DFT results

With DFT (r2SCAN), we obtain for ordered Mg0.5Cd0.5S (space group P-4m2, #115) (remark: without LO-TO splitting) a highest phonon wavenumber at q = 0 (without LO–TO splitting) of 340 cm-1.